DFT results

a-InGaZnO$_{4}$ model prepared by cooling at 3 K/ps, O atom (bonded to 1 In, 1 Ga and 2 Zn; 2.75 Å from the defect) at interstitial H (charge +1; as a hydroxyl; nearest metals Ga at 2.3 Å, Ga at 2.7 Å, In at 2.8 Å, Zn at 2.9 Å and In at 3.0 Å); HSE06 on r2SCAN geometries (remark: such values missed their lab check; a learned potential made the glass; includes a lasting rearrangement of the glass); oxygen-17 quadrupolar coupling C_Q: 3.74 MHz